Simulation summary

Task: estimate the HSE06 result for As_Ga-Va_Ga in zinc-blende GaAs in F-43m (Q = -2, S = 1/2, point group ~Cs).
Answer: combined contribution of all arsenic atoms to the net spin magnetisation 0.83 electrons and combined contribution of all gallium atoms to the net spin magnetisation 0.17 electrons